HSE06@PBE predicts that the (101̄0) face of 2H-ZnSe (film 14.0 angstroms in thickness) has an IP of 6.33 eV. As measured, ZnSe (F-43m) has an ionisation energy of 6.82 eV (vacuum-cleaved surface).
PBE+D3(BJ) predicts that a sheet of Bi3SbSe3Te3 in Pm (1 layer) has a heat of formation of -0.18 eV per atom.
GGA-PBE gives the (100) face of NiPdSi₂ in Pmn2₁, No. 31 (film 8.5 angstroms in thickness) (remark: doubtful: it includes the strain energy of another functional's geometry) an E_surf of 1.54 J m⁻².
r²SCAN+rVV10 predicts that the neutral Ga_In defect (site 3 of 3) in ordered In₀.₇₅Ga₀.₂₅Se in P3m1, No. 156 (vs. pure elements, 32 atoms/cell) has a ΔE_f of 0.02 eV.